Calculated properties

Formula; Symmetry; Method; Remark; Result
cubic Mn3 N1 Te1; Pm-3m, No. 221; r2SCAN meta-GGA; -; "max. atomic moment 3.73 Bohr magnetons; magnetization 0.00 T; abs(P(EF)) 0.0 %; E(lowest non-FM order) − E(FM) -281 meV per magnetic atom"
rhombohedral Eu1 F6 Si1; R-3m, No. 166; r²SCAN+rVV10; the magnetic order is undecided; "max. atomic moment 6.86 Bohr magnetons; magnetization 0.89 T; E(lowest non-FM order) − E(FM) 0.0 meV per magnetic atom"